Calculations on CdHfO3 in #148 (+1.6% isotropic strain within the (10-10) plane) with DFT (PBEsol) yield an E_strain of 4.079 meV per atom and an average in-plane stress (σxx + σyy)/2 (tensile > 0) of 3.079 GPa.

Calculations on wurtzite AlN in P63mc (-1.2% biaxial strain in the (10-10) plane) with PET-OMat-S+D3(BJ) (machine-learned potential) yield an E_strain of 3.854 meV per atom and an average in-plane stress (σxx + σyy)/2 (tensile > 0) of -4.948 GPa.

With GFN1-xTB (tight binding), we obtain for InAlPAs in #160 (+2% isotropic strain within the (0001) plane) an E_strain of 6.801 meV per atom and an average in-plane stress (σxx + σyy)/2 (tensile > 0) of 2.284 GPa.

Calculations on Sr2OI2 in #72 (+1% isotropic strain within the (100) plane) with PET-OMat-S+D3(BJ) (machine-learned potential) yield an E_strain of 0.803 meV per atom and an average in-plane stress (σxx + σyy)/2 (tensile > 0) of 0.413 GPa.

Calculations on InAl3P2Sb2 in #8 (+1.5% [010]/[001] shear strain) with SevenNet-0 (machine-learned potential) yield an E_strain of 0.318 meV per atom and a σ_shear of 0.254 GPa.

Calculations on Li2TlGaTe4 in I-4 (+1% uniaxial strain along [001]) with PBEsol+D3 yield an E_strain of 0.193 meV per atom and a stress along the uniaxial loading direction (positive for tension) of 0.198 GPa.

With DFT-LDA, we obtain for 3R-InSe (uniaxial strain ∥ [11-20]: -2.4%, transverse dimensions constant) an E_strain of 3.765 meV per atom and a stress along the uniaxial loading direction (positive for tension) of -1.827 GPa.

With PET-MAD-S 1.6 (machine-learned potential), we obtain for K3ZnF6 in #2 (+1.5% isotropic strain within the (001) plane) an E_strain of 0.620 meV per atom and an average in-plane stress (σxx + σyy)/2 (tensile > 0) of 0.312 GPa.

Calculations on SrCa3S4 in P4/mmm (-0.75% uniaxial strain along [110]) with BEEF-vdW yield an E_strain of 0.528 meV per atom and a stress along the uniaxial loading direction (positive for tension) of -0.835 GPa.

With optB88-vdW, we obtain for In4AsPSb2 in Cm (+2.4% shear strain between [010] and [100]) an E_strain of 0.843 meV per atom and a σ_shear of 0.402 GPa.

Calculations on wurtzite MgTe in #186 (uniaxial strain ∥ [11-20]: -3%, transverse dimensions constant) with DFT-LDA yield an E_strain of 5.239 meV per atom and a stress along the uniaxial loading direction (positive for tension) of -1.745 GPa.

Calculations on ScZrRuFe in #216 (biaxially strained by -2.25% in the (001) plane, cell otherwise fixed) with PET-OMat-S (machine-learned potential) yield an E_strain of 18.70 meV per atom and an average in-plane stress (σxx + σyy)/2 (tensile > 0) of -8.675 GPa.

Calculations on BaS3 in #41 (uniaxial [010] strain of -2.4%) with DFT (PBEsol) yield an E_strain of 1.327 meV per atom and a stress along the uniaxial loading direction (positive for tension) of -0.595 GPa.

Calculations on RbAlPH in #186 (-3% isotropic strain within the (0001) plane) with PET-OMAD-S (machine-learned potential) yield an E_strain of 12.59 meV per atom and an average in-plane stress (σxx + σyy)/2 (tensile > 0) of -3.181 GPa.

With r²SCAN+D4, we obtain for In2Al5P3As4 in R3m (-4.5% uniaxial strain along [0001], other dimensions held) an E_strain of 23.27 meV per atom and a stress along the uniaxial loading direction (positive for tension) of -7.301 GPa.

With GFN1-xTB (tight binding), we obtain for B2AsN in #115 (biaxially strained by +1.5% in the (001) plane, cell otherwise fixed) an E_strain of 6.677 meV per atom and an average in-plane stress (σxx + σyy)/2 (tensile > 0) of 7.203 GPa.